Calculated properties

At the MACE-MPA-0 (machine-learned potential) level, V₅Mo₄ [No. 139] shows an elastic modulus C44 of 41.02 GPa, a ν (Hill average) of 0.377, an isotropic aggregate VP of 6.413 km/s, a S-wave velocity of the polycrystalline material of 2.855 km/s and a Debye temperature from elastic wave velocities of 393.1 K.
At the HSE06 level, Rb2MgFeH6 [P-3m1] shows an elastic modulus C44 of 6.99 GPa, a ν (Hill average) of 0.242, an isotropic aggregate VP of 3.834 km/s, a S-wave velocity of the polycrystalline material of 2.238 km/s and a Debye temperature from elastic wave velocities of 299.7 K.
At the PET-OMat-S+D3(BJ) (machine-learned potential) level, Hf₂Pt₂InSb [No. 122] shows an elastic modulus C44 of 75.16 GPa, a ν (Hill average) of 0.302, an isotropic aggregate VP of 4.292 km/s, a S-wave velocity of the polycrystalline material of 2.288 km/s and a Debye temperature from elastic wave velocities of 275.9 K.
According to MACE-MPA-0 (machine-learned potential), CrCo₈ [No. 139] has an elastic modulus C44 of 150.2 GPa, a maximum zone-centre phonon frequency ω_max of the modelled cell of 223.6 cm⁻¹, a ν (Hill average) of 0.272, an isotropic aggregate VP of 6.311 km/s, a S-wave velocity of the polycrystalline material of 3.533 km/s and a Debye temperature from elastic wave velocities of 528.8 K.
According to PET-MAD-S 1.6 (machine-learned potential), Zr₃Ti₂Zn [No. 123] has an elastic modulus C44 of 53.02 GPa, a ν (Hill average) of 0.360, an isotropic aggregate VP of 4.515 km/s, a S-wave velocity of the polycrystalline material of 2.112 km/s and a Debye temperature from elastic wave velocities of 261.4 K.
At the SevenNet-l3i5 (machine-learned potential) level, Al₅P₂As₂Sb [No. 160] shows an elastic modulus C44 of 28.11 GPa, a ν (Hill average) of 0.290, a Vickers hardness HV from an empirical formula of 4.727 GPa, an isotropic aggregate VP of 5.659 km/s, a S-wave velocity of the polycrystalline material of 3.076 km/s and a Debye temperature from elastic wave velocities of 356.6 K.
According to MACE-MPA-0 (machine-learned potential), Mn₃Fe₂Co₂ [No. 160] has an elastic modulus C44 of 75.92 GPa, a ν (Hill average) of 0.245, an isotropic aggregate VP of 5.392 km/s, a S-wave velocity of the polycrystalline material of 3.135 km/s and a Debye temperature from elastic wave velocities of 469.1 K.
According to GFN1-xTB (tight binding), wurtzite AlAs [P63mc] has an elastic modulus C44 of 22.10 GPa, a ν (Hill average) of 0.320, an isotropic aggregate VP of 5.165 km/s, a S-wave velocity of the polycrystalline material of 2.656 km/s and a Debye temperature from elastic wave velocities of 317.6 K. In experiments on AlAs (F-43m), the longitudinal speed of sound is 5.7 km/s (approximate, derived from GaAs/AlAs superlattice line frequencies with elastic model, along growth axis, Raman folded acoustic phonons). In experiments on AlAs (cubic, F-43m), the Debye temperature is 417 K (300 K). In experiments on AlAs (zincblende, F-43m), the Poisson's ratio is 0.26.
At the PET-OMAD-S (machine-learned potential) level, TiCu₂Al [No. 194] shows an elastic modulus C44 of 64.06 GPa, a ν (Hill average) of 0.276, an isotropic aggregate VP of 6.030 km/s, a S-wave velocity of the polycrystalline material of 3.354 km/s and a Debye temperature from elastic wave velocities of 464.8 K.
At the MACE-MPA-0 (machine-learned potential) level, V₃Mo₂Ru [No. 123] shows an elastic modulus C44 of 67.44 GPa, a ν (Hill average) of 0.351, an isotropic aggregate VP of 6.774 km/s, a S-wave velocity of the polycrystalline material of 3.241 km/s and a Debye temperature from elastic wave velocities of 447.5 K.
According to PBEsol, Rb₃RhCl₆ [No. 164] has an elastic modulus C44 of 4.21 GPa, a ν (Hill average) of 0.227, an isotropic aggregate VP of 2.469 km/s, a S-wave velocity of the polycrystalline material of 1.468 km/s and a Debye temperature from elastic wave velocities of 149.8 K.
According to PET-MAD-S 1.6 (machine-learned potential), Mg₄RhCu [No. 97] has an elastic modulus C44 of 29.66 GPa, a ν (Hill average) of 0.309, an isotropic aggregate VP of 4.967 km/s, a S-wave velocity of the polycrystalline material of 2.610 km/s and a Debye temperature from elastic wave velocities of 331.9 K.
According to PET-OMAD-S (machine-learned potential), Y₂ZrZn₃ [No. 164] has an elastic modulus C44 of 25.36 GPa, a ν (Hill average) of 0.318, an isotropic aggregate VP of 4.226 km/s, a S-wave velocity of the polycrystalline material of 2.184 km/s and a Debye temperature from elastic wave velocities of 267.0 K.
According to PET-OMat-S (machine-learned potential), Zn₇S₄Se₃ [No. 160] has an elastic modulus C44 of 26.28 GPa and a ν (Hill average) of 0.289.
At the PET-OMat-S (machine-learned potential) level, MgYSc₂Zn₄ [No. 166] shows an elastic modulus C44 of 31.53 GPa and a ν (Hill average) of 0.275.
At the PET-OMAD-S (machine-learned potential) level, Zr₄TiIn₃ [No. 139] shows an elastic modulus C44 of 72.95 GPa, a ν (Hill average) of 0.299, an isotropic aggregate VP of 4.525 km/s, a S-wave velocity of the polycrystalline material of 2.425 km/s and a Debye temperature from elastic wave velocities of 293.4 K.
According to PBEsol, Mg₂PbMnO₆ [No. 146] has an elastic modulus C44 of 79.19 GPa, a largest atomic spin magnetic moment of 2.684 Bohr magnetons, a MCA energy (positive for easy-axis anisotropy) of 0.000 meV atom⁻¹, a Ku of 0.006 MJ/m³, an orbital magnetic moment of the most magnetic element of -0.027 Bohr magnetons and a ν (Hill average) of 0.288.
At the PBEsol level, Ba₂CuSi₂O₇ [No. 113] shows an elastic modulus C44 of 36.99 GPa, a largest atomic spin magnetic moment of 0.615 Bohr magnetons, a ν (Hill average) of 0.305, an isotropic aggregate VP of 5.583 km/s, a S-wave velocity of the polycrystalline material of 2.954 km/s and a Debye temperature from elastic wave velocities of 398.1 K.
According to PET-OMat-S (machine-learned potential), Ga₄Al₂PBi₅ [No. 146] has an elastic modulus C44 of 18.25 GPa, a maximum zone-centre phonon frequency ω_max of the modelled cell of 293.8 cm⁻¹, a ν (Hill average) of 0.264, an isotropic aggregate VP of 3.306 km/s, a S-wave velocity of the polycrystalline material of 1.872 km/s and a Debye temperature from elastic wave velocities of 196.8 K.
According to EAM (force field), Ti3MoAl2 [P-3m1] has an elastic modulus C44 of 24.77 GPa, a ν (Hill average) of 0.365, an isotropic aggregate VP of 5.611 km/s, a S-wave velocity of the polycrystalline material of 2.586 km/s and a Debye temperature from elastic wave velocities of 332.9 K.
At the PET-OMAD-S (machine-learned potential) level, Sc2In3N5 [R3m] shows an elastic modulus C44 of 36.91 GPa, a ν (Hill average) of 0.346, an isotropic aggregate VP of 5.941 km/s, a S-wave velocity of the polycrystalline material of 2.885 km/s and a Debye temperature from elastic wave velocities of 391.6 K.
At the PET-OMat-S (machine-learned potential) level, AgAuCuSn [P3m1] shows an elastic modulus C44 of 25.00 GPa and a ν (Hill average) of 0.436.
At the PBEsol level, Ga₂AlB₂As₅ [No. 160] shows an elastic modulus C44 of 45.85 GPa, a ν (Hill average) of 0.241, a Vickers hardness HV from an empirical formula of 8.161 GPa, an isotropic aggregate VP of 5.660 km/s, a S-wave velocity of the polycrystalline material of 3.307 km/s and a Debye temperature from elastic wave velocities of 409.9 K.
At the PET-OMat-S (machine-learned potential) level, EuHg3 [P63/mmc] (remark: not the ground state) shows an elastic modulus C44 of 5.24 GPa, a ν (Hill average) of 0.447, an isotropic aggregate VP of 1.819 km/s, a S-wave velocity of the polycrystalline material of 0.562 km/s and a Debye temperature from elastic wave velocities of 63.70 K.